{"formula": "copper aluminium disulphide", "sg": "P6₃/mmc", "case": "under uniaxial strain of -1.2% in the [112̄0] direction", "xc": "GAM", "total energy per atom referenced to zero strain [meV atom⁻¹]": 0.842, "uniaxial tensile stress (negative in compression) [GPa]": -1.094}
{"formula": "columbium", "sg": "Fddd", "case": "-0.75% (010) biaxial strain", "xc": "GFN1-xTB (tight binding)", "remark": "doubtful: it relaxed to a cell whose proportions differ from the given one's by over 8%", "total energy per atom referenced to zero strain [meV atom⁻¹]": 0.648, "mean in-plane normal stress in the tension-positive convention [GPa]": -0.878}
{"formula": "Cl₂CuK", "sg": "R3̄m", "case": "biaxially strained by +2% in the (0001) plane, cell otherwise fixed", "xc": "r2SCAN", "total energy per atom referenced to zero strain [meV atom⁻¹]": 1.687, "mean in-plane normal stress in the tension-positive convention [GPa]": 0.366}
{"formula": "yttrium dialuminide", "sg": "P6/mmm", "case": "-2% (0001) biaxial strain", "xc": "r2SCAN", "remark": "doubtful", "total energy per atom referenced to zero strain [meV atom⁻¹]": 9.443}
{"formula": "Ge₂NiPtTi₂", "sg": "R3m", "case": "uniaxial strain ∥ [0001]: +2%, transverse dimensions constant", "xc": "PBEsol", "total energy per atom referenced to zero strain [meV atom⁻¹]": 5.488, "uniaxial tensile stress (negative in compression) [GPa]": 5.400}
{"formula": "GeMnRhTi", "sg": "F4̄3m", "case": "biaxially strained by +1.6% in the (001) plane, cell otherwise fixed", "xc": "LAK", "total energy per atom referenced to zero strain [meV atom⁻¹]": 9.874, "mean in-plane normal stress in the tension-positive convention [GPa]": 7.300}
{"formula": "Al2Se5", "sg": "C2/m", "case": "-2% uniaxial strain along [010]", "xc": "rVV10", "total energy per atom referenced to zero strain [meV atom⁻¹]": 2.692, "uniaxial tensile stress (negative in compression) [GPa]": -1.695}
{"formula": "Ba2PbF6", "sg": "Immm", "case": "+0.8% biaxial strain in the (010) plane", "xc": "SevenNet-l3i5+D3(BJ) (machine-learned potential)", "total energy per atom referenced to zero strain [meV atom⁻¹]": 0.751, "mean in-plane normal stress in the tension-positive convention [GPa]": 0.771}